Q: What does HSE06 on r2SCAN geometries give for an In atom (bonded to 5 O at 2.03 to 2.42 Å) in a-InGaZnO4 at a low density of 5.24 g/cm³ (pristine, quenched model 2) (remark: such values missed their lab check, which had only other elements; a learned potential made the glass)?
A: The ¹¹⁵In quadrupole coupling C_Q (eQV_zz/h) is -342 MHz.

Q: What does HSE06-D3(BJ)//r2SCAN+rVV10 give for the reaction O-H* + Hf(MeCp)2Me2 → O-Hf(MeCp)2Me* + CH4 (Hf(MeCp)2Me2 = dimethylbis(methylcyclopentadienyl)hafnium) at a full inhibitor layer of (dimethylamino)trimethylsilane (bound by SiMe3(NMe2) + H* → SiC3H9* + C2H7N; 2.8 per nm²) on a-SiO2 with an OH site density of 4.1 sites/nm² (surface cell area 1.45 nm²) (remark: not checked against measurements; a spectator ligand has slipped on or left its metal; one patch of a glass that a learned potential made; the slab has a lower form)?
A: The reaction energy from the separated reactants to the adsorbed products is 0.95 eV and the reaction energy from the separated reactants to the separated products is 0.60 eV.